compound & space group & theory & result \\
\hline
Pb$_{3}$(B$_{3}$O$_{7}$)(NO$_{3}$) & Pnma & DFT (r2SCAN) & hole effective mass along c 4.0 m_0; hole effective mass along b 9.1 m_0; hole mass along the a-axis 18 m_0 \\
orthorhombic thulium manganite & - & r²SCAN+U & EFG V$_{zz}$ (Mn) -1.11 ×10²¹ V/m²; η$_{Q}$(Mn) 0.42; size of the Mn NMR quadrupolar coupling C$_{Q}$ 8.86 MHz; highest nuclear quadrupole resonance frequency of manganese 2.58 MHz \\